Sn3Te (P4/mmm) | r²SCAN+rVV10 | mean Bader basin volume (Sn) 27.8 Å³ | mean Bader basin volume (Te) 34.5 Å³
LaCu10In (Pmmm) | DFT-r2SCAN | mean Bader basin volume (La) 20.6 Å³ | mean Bader basin volume (Cu) 13.6 Å³ | mean Bader basin volume (In) 19.4 Å³